Calculated properties

## ordered In₀.₅Al₀.₅BO₃ in No. 148, (101̄4) slab
DFT (r2SCAN) results
surface energy: 0.96 J/m2

## MnCo₄Al₅ in No. 83, (130) slab
DFT (r2SCAN) results
surface energy: 2.02 J/m2

## Li2AgAuO2 in Fmmm, (010) surface
DFT (r2SCAN) results
surface energy: 0.44 J/m2

## NaLiCa2Lu2Si2O8F4 in I41/acd, (110) surface
DFT (r2SCAN) results
remark: perhaps lowered by a distortion
surface energy: 1.30 J/m2

## magnesium orthovanadate (Mg₃V₂O₈) in No. 64, (110) slab
r2SCAN+rVV10 results
surface energy: 1.21 J/m2

## Pt₈Zn in No. 148, (0001) slab
DFT (r2SCAN) results
surface energy: 1.52 J/m2

## YAl₂Si₂ in No. 164, (011̄1) slab
DFT (r2SCAN) results
surface energy: 0.86 J/m2

## WMo₂C₂O₂ in No. 166, (0001) slab
DFT-PBEsol results
surface energy: 9.58 J/m2

## Ba₁₃Au₁₄As₁₄ in No. 147, (112̄1) slab
DFT (r2SCAN) results
surface energy: 0.67 J/m2

## MnNi₃Sn₂ in No. 164, (0001) slab
DFT (r2SCAN) results
surface energy: 0.99 J/m2

## Sc₄TaC₄ in No. 12, (001) slab
DFT (r2SCAN) results
surface energy: 1.34 J/m2

## BaEuO₂ in No. 166, (101̄4) slab
DFT (r2SCAN) results
surface energy: 0.47 J/m2

## L12 zirconium trialuminide in No. 221, (221) slab
DFT (r2SCAN) results
surface energy: 1.40 J/m2

## Sr₃SbBr₃ in No. 214, (411) slab
DFT (r2SCAN) results
surface energy: 0.36 J/m2

## SrY₂PO₂N₃ in No. 42, (111) slab
DFT (r2SCAN) results
remark: may be polar
surface energy: 1.87 J/m2

## In₂P₃N₇ in No. 15, (110) slab
DFT (r2SCAN) results
remark: perhaps lowered by a distortion
surface energy: 1.03 J/m2

## Ti₂Mo₂GeC₃ in No. 194, (101̄2) slab
DFT (r2SCAN) results
surface energy: 1.94 J/m2

## ordered HfGa₀.₅Al₀.₅ in No. 38, (104) slab
DFT (r2SCAN) results
surface energy: 1.98 J/m2

## Y₂RuIr in No. 225, (331) slab
DFT (r2SCAN) results
surface energy: 1.83 J/m2

## Ca₇Mn₈Si₁₇O₄₈ in No. 1, (110) slab
r2SCAN+U results
surface energy: 0.76 J/m2

## YRhO₃ in No. 63, (131) slab
DFT (r2SCAN) results
remark: may be polar
surface energy: 1.85 J/m2

## Zr₈Sn₁₅TcO₄₇F in No. 1, (101̄) slab
DFT (r2SCAN) results
surface energy: 1.23 J/m2

## Zr2VAl3 in P63/mmc, (20-21) surface
DFT (r2SCAN) results
surface energy: 1.88 J/m2

## Li₃Ti₃Ta₅Ir₈Si₈ in No. 25, (101) slab
DFT (r2SCAN) results
remark: may be polar
surface energy: 2.09 J/m2

## 3R-molybdenum sulfoselenide in No. 160, (112̄0) slab
r2SCAN+rVV10 results
surface energy: 1.97 J/m2

## OsIr₃ in No. 194, (0001) slab
DFT (r2SCAN) results
surface energy: 2.52 J/m2

## Y₃Fe₃Sc₂O₁₂ in No. 230, (100) slab
r2SCAN+U results
remark: may be polar
surface energy: 1.51 J/m2

## Co₉Ga₈Sb₂ in No. 2, (122) slab
DFT (r2SCAN) results
surface energy: 1.21 J/m2

## β-bismuth iron oxide in No. 62, (010) slab
r2SCAN+U results
surface energy: 0.90 J/m2

## CrV₂O₅ in No. 63, (100) slab
DFT (r2SCAN) results
surface energy: 1.04 J/m2

## BaIrAs₂ in No. 11, (102̄) slab
DFT (r2SCAN) results
surface energy: 0.60 J/m2

## D022 TaGa₃, (001) slab
DFT (r2SCAN) results
surface energy: 1.36 J/m2